r2SCAN predicts that H_i in a-In-Ga-Zn-O (In:Ga:Zn = 2:1:1) (171-atom sample no. 3, Fermi level at the conduction band minimum, against ½H2) (remark: a learned potential made the glass; the activation energy is too high, to judge by measurements) has a lowest formation energy plus long-range migration barrier (charge +1) of -0.06 eV. r2SCAN predicts that interstitial H in amorphous In-Ga-Zn oxide (In:Ga:Zn = 2:1:3) (162-atom sample no. 1, Fermi level at the conduction band minimum, against ½H2) (remark: a learned potential made the glass; the activation energy is too high, to judge by measurements) has a lowest formation energy plus long-range migration barrier (charge +1) of -0.19 eV. HSE06 predicts that interstitial H in amorphous In-Sn oxide (In:Sn = 9:1) (153-atom sample no. 1, Fermi level at the conduction band minimum, against ½H2) (remark: a learned potential made the glass; the activation energy is too high, to judge by measurements on In-Ga-Zn oxides) has a lowest formation energy plus long-range migration barrier (charge +1) of -0.35 eV. r2SCAN gives H interstitial in an amorphous In-Sn mixed oxide (In:Sn = 5:1 by moles of metal) (155-atom sample no. 6, Fermi level at the conduction band minimum, against ½H2) (remark: a learned potential made the glass; the activation energy is too high, to judge by measurements on In-Ga-Zn oxides) a lowest formation energy plus long-range migration barrier (charge +1) of -0.54 eV. HSE06 (relaxed in HSE06) gives H_i in a-In-Ga-Zn-O (In:Ga:Zn = 3:1:1) (168-atom sample no. 3, Fermi level at the conduction band minimum, against ½H2) (remark: a learned potential made the glass; the activation energy is too high, to judge by measurements; corrected for the glass's own relaxation) a lowest formation energy plus long-range migration barrier (charge +1) of 0.05 eV. HISS gives interstitial H in amorphous In-W oxide (In:W = 5:1) (165-atom sample no. 6, Fermi level at the conduction band minimum, against ½H2) (remark: a learned potential made the glass; the activation energy is too high, to judge by measurements on In-Ga-Zn oxides) a lowest formation energy plus long-range migration barrier (charge +1) of 0.95 eV. r2SCAN predicts that H_i in a-In-Ga-Zn-O (In:Ga:Zn = 4:1:1) (174-atom sample no. 7, Fermi level at the conduction band minimum, against ½H2) (remark: a learned potential made the glass; the activation energy is too high, to judge by measurements; corrected for the glass's own relaxation) has a lowest formation energy plus long-range migration barrier (charge +1) of -0.42 eV. DD-PBE0 gives interstitial H in amorphous In-Si oxide (In:Si = 14:1) (mean over samples, Fermi level at the conduction band minimum, against ½H2) (remark: a learned potential made the glass; the activation energy is too high, to judge by measurements on In-Ga-Zn oxides) a lowest formation energy plus long-range migration barrier (charge +1) of 0.06 eV. HSE06 (relaxed in HSE06) gives H_i in a-In-Ga-Zn-O (In:Ga:Zn = 1:4:1) (174-atom sample no. 8, Fermi level at the conduction band minimum, against ½H2) (remark: a learned potential made the glass; the activation energy is too high, to judge by measurements) a lowest formation energy plus long-range migration barrier (charge +1) of 0.82 eV. DD-PBE0 predicts that the H_i defect in amorphous In-Ga-Sn-Zn oxide (In:Ga:Sn:Zn = 2:1:1:2) (145-atom sample no. 3, Fermi level at the conduction band minimum, against ½H2) (remark: a learned potential made the glass; the activation energy is too high, to judge by measurements on In-Ga-Zn oxides) has a lowest formation energy plus long-range migration barrier (charge +1) of 0.45 eV. HSE06 (relaxed in HSE06) gives H interstitial in an amorphous Sn-Zn mixed oxide (Sn:Zn = 1:2 by moles of metal) (154-atom sample no. 6, Fermi level at the conduction band minimum, against ½H2) (remark: a learned potential made the glass; the activation energy is too high, to judge by measurements on In-Ga-Zn oxides; the highest saddle's energy is only estimated) a lowest formation energy plus long-range migration barrier (charge +1) of 0.39 eV. HSE06 (relaxed in HSE06) predicts that H interstitial in an amorphous In-Ge mixed oxide (In:Ge = 5:1 by moles of metal) (155-atom sample no. 6, Fermi level at the conduction band minimum, against ½H2) (remark: a learned potential made the glass; the activation energy is too high, to judge by measurements on In-Ga-Zn oxides) has a lowest formation energy plus long-range migration barrier (charge +1) of -0.18 eV. HISS gives interstitial H in amorphous In-Ga-Zn oxide (In:Ga:Zn = 2:3:1) (174-atom sample no. 8, Fermi level at the conduction band minimum, against ½H2) (remark: a learned potential made the glass; the activation energy is too high, to judge by measurements) a lowest formation energy plus long-range migration barrier (charge +1) of 0.76 eV. r2SCAN gives H_i in a-In-Ga-Sn-O (In:Ga:Sn = 4:1:1) (155-atom sample no. 1, Fermi level at the conduction band minimum, against ½H2) (remark: a learned potential made the glass; the activation energy is too high, to judge by measurements on In-Ga-Zn oxides) a lowest formation energy plus long-range migration barrier (charge +1) of -0.26 eV. HSE06 gives H interstitial in an amorphous In-Ga mixed oxide (In:Ga = 1:2 by moles of metal) (180-atom sample no. 1, Fermi level at the conduction band minimum, against ½H2) (remark: a learned potential made the glass; the activation energy is too high, to judge by measurements) a lowest formation energy plus long-range migration barrier (charge +1) of 0.52 eV.